Formula & Case & Theory & Remark & Result \\
\hline
SiO₂ (amorphous, 4.1 surface F per nm²) & N atom (bonded to 2 C and Hf; one of 3 alike) of intact adsorbed Hf(NEtMe)4, adsorbed at an areal density of 0.69/nm² & HSE06 ΔSCF on r2SCAN+rVV10 geometries & its lab check passed, but had no case like this; one small patch, and a learned potential made the glass; the surface is metastable, as it has a lower form & N 1s core-level binding energy (CLBE, from the surface's pre-adsorption vacuum level, aligned to one measured peak) 403.40 eV \\
β-Si₃N₄(0001) surface with 6.0 NH₂ and 6.0 NH groups per nm² & surface N atom (bonded to H and Si, and to W of the adsorbate; accepting an H bond from N, donating an H bond to N; level with the adsorbate-free surface's top heavy atom) beside the adsorbed product of the step N-W(NtBu)2(NMe2)* + NH3 → N-W(NtBu)2(NH2)* + HNMe2 (earlier: W(NtBu)2(NMe2)2 binds at N-H and loses NMe2 as HNMe2), adsorbed at an areal density of 0.67/nm² & PBEsol ΔSCF on r2SCAN+rVV10 geometries & its lab check passed, but had no case like this; the product may have lower forms & N 1s core-level binding energy (CLBE, from the surface's pre-adsorption vacuum level, aligned to one measured peak) 401.12 eV; N 1s chemical shift referenced to the substrate's own N 1s line 0.57 eV \\